{"formula": "α-cristobalite SiO2(101) with 4.9 Q3 silanols (single Si-OH) per nm²", "case": "reaction O-Sb(NMe2)2* + H2O + H2O → O-Sb(NMe2)(OH)* + HNMe2 + H2O (co-reactant's ligand exchange; following O-H* + Sb(NMe2)3 → O-Sb(NMe2)2* + HNMe2; the grafted Sb is bonded to one O of the surface), periodic surface cell, 1.63 nm²", "xc": "transition-state theory on HSE06-D3(BJ)//r2SCAN+rVV10", "remark": "r2SCAN+rVV10 missed its lab check on barriers; the products lie above the transition state", "log10(k/s⁻¹) from the adsorbed state at 100 °C": 5.5, "log10(k/s⁻¹) from the adsorbed state at 200 °C": 6.7, "log10(k/s⁻¹) from the adsorbed state at 300 °C": 7.5, "log10(k/s⁻¹) from the adsorbed state at 400 °C": 8.1}